SrBiF5 (C2/c) was studied in r2SCAN, where its lattice constant a equals 4.364 Å, its lattice constant b equals 16.03 Å, its lattice constant c equals 5.781 Å, its density equals 6.438 g/cm³, its mean distance to the nearest neighbour equals 2.379 Å and its β of the conventional cell equals 92.68 °.